Simulation summary

Formula	Space group	Functional	Result
rhombohedral Sc2Ru3Zn	R-3m	r²SCAN	Sc 3d projected DOS at the Fermi level (states/eV per Sc atom) 0.51; Ru 4d projected DOS at the Fermi level (states/eV per Ru atom) 0.68; Zn 3d projected DOS at the Fermi level (states/eV per Zn atom) 0.024
orthorhombic Ti4NbB6	Cmmm	r²SCAN	Ti 3d projected DOS at the Fermi level (states/eV per Ti atom) 0.86; Nb 4d projected DOS at the Fermi level (states/eV per Nb atom) 0.53; B 2p projected DOS at the Fermi level (states/eV per B atom) 0.083
tetragonal Pd2AgAu9	P4/mmm	r²SCAN	Pd 4d projected DOS at the Fermi level (states/eV per Pd atom) 0.26; Ag 4d projected DOS at the Fermi level (states/eV per Ag atom) 0.036; Au 5d projected DOS at the Fermi level (states/eV per Au atom) 0.14
EuYNi2Ge4	Amm2	r²SCAN	Eu 5d projected DOS at the Fermi level (states/eV per Eu atom) 0.35; Eu 4f projected DOS at the Fermi level (states/eV per Eu atom) 1.08; Y 4d projected DOS at the Fermi level (states/eV per Y atom) 0.46; Ni 3d projected DOS at the Fermi level (states/eV per Ni atom) 0.49; Ge 4s projected DOS at the Fermi level (states/eV per Ge atom) 0.053; Ge 4p projected DOS at the Fermi level (states/eV per Ge atom) 0.24
orthorhombic Ca3Zn4Si4	Immm	r²SCAN	Ca 3d projected DOS at the Fermi level (states/eV per Ca atom) 0.16; Zn 3d projected DOS at the Fermi level (states/eV per Zn atom) 0.007; Si 3p projected DOS at the Fermi level (states/eV per Si atom) 0.16
HfTiRh2	Fm-3m	r²SCAN	Hf 5d projected DOS at the Fermi level (states/eV per Hf atom) 0.68; Ti 3d projected DOS at the Fermi level (states/eV per Ti atom) 1.72; Rh 4d projected DOS at the Fermi level (states/eV per Rh atom) 0.81
orthorhombic Ca2Ag5Zn4	Immm	r²SCAN	Ca 3d projected DOS at the Fermi level (states/eV per Ca atom) 0.39; Ag 4d projected DOS at the Fermi level (states/eV per Ag atom) 0.037; Zn 3d projected DOS at the Fermi level (states/eV per Zn atom) 0.005
orthorhombic NbNi2B4	Immm	r²SCAN	Nb 4d projected DOS at the Fermi level (states/eV per Nb atom) 0.36; Ni 3d projected DOS at the Fermi level (states/eV per Ni atom) 0.76; B 2p projected DOS at the Fermi level (states/eV per B atom) 0.18
monoclinic SrSnBi4	C2/m	r²SCAN+rVV10	Sr 4d projected DOS at the Fermi level (states/eV per Sr atom) 0.15; Sn 5s projected DOS at the Fermi level (states/eV per Sn atom) 0.062; Sn 5p projected DOS at the Fermi level (states/eV per Sn atom) 0.27; Bi 6s projected DOS at the Fermi level (states/eV per Bi atom) 0.030; Bi 6p projected DOS at the Fermi level (states/eV per Bi atom) 0.34
tetragonal SrPdGeSi2	I4mm	r²SCAN	Sr 4d projected DOS at the Fermi level (states/eV per Sr atom) 0.18; Pd 4d projected DOS at the Fermi level (states/eV per Pd atom) 0.19; Ge 4s projected DOS at the Fermi level (states/eV per Ge atom) 0.026; Ge 4p projected DOS at the Fermi level (states/eV per Ge atom) 0.31; Si 3p projected DOS at the Fermi level (states/eV per Si atom) 0.32
BaPdGaGe2	I-4m2	r²SCAN	Ba 5d projected DOS at the Fermi level (states/eV per Ba atom) 0.34; Pd 4d projected DOS at the Fermi level (states/eV per Pd atom) 0.23; Ga 4s projected DOS at the Fermi level (states/eV per Ga atom) 0.053; Ga 4p projected DOS at the Fermi level (states/eV per Ga atom) 0.13; Ge 4s projected DOS at the Fermi level (states/eV per Ge atom) 0.033; Ge 4p projected DOS at the Fermi level (states/eV per Ge atom) 0.30
orthorhombic Zr3Co2	Immm	r²SCAN	Zr 4d projected DOS at the Fermi level (states/eV per Zr atom) 0.85; Co 3d projected DOS at the Fermi level (states/eV per Co atom) 0.78
hexagonal SrCaPd4In2	P-6m2	r²SCAN	Sr 4d projected DOS at the Fermi level (states/eV per Sr atom) 0.37; Ca 3d projected DOS at the Fermi level (states/eV per Ca atom) 0.25; Pd 4d projected DOS at the Fermi level (states/eV per Pd atom) 0.17; In 5s projected DOS at the Fermi level (states/eV per In atom) 0.065; In 5p projected DOS at the Fermi level (states/eV per In atom) 0.58
hexagonal Cu10Ge3	P63/m	r²SCAN	Cu 3d projected DOS at the Fermi level (states/eV per Cu atom) 0.077; Ge 4s projected DOS at the Fermi level (states/eV per Ge atom) 0.070; Ge 4p projected DOS at the Fermi level (states/eV per Ge atom) 0.34
tetragonal Hf2NbRh	P4/mmm	r²SCAN	Hf 5d projected DOS at the Fermi level (states/eV per Hf atom) 0.69; Nb 4d projected DOS at the Fermi level (states/eV per Nb atom) 1.80; Rh 4d projected DOS at the Fermi level (states/eV per Rh atom) 0.31
monoclinic Sc2RhGeSi	C2/m	r²SCAN	Sc 3d projected DOS at the Fermi level (states/eV per Sc atom) 0.70; Rh 4d projected DOS at the Fermi level (states/eV per Rh atom) 0.43; Ge 4s projected DOS at the Fermi level (states/eV per Ge atom) 0.011; Ge 4p projected DOS at the Fermi level (states/eV per Ge atom) 0.14; Si 3p projected DOS at the Fermi level (states/eV per Si atom) 0.25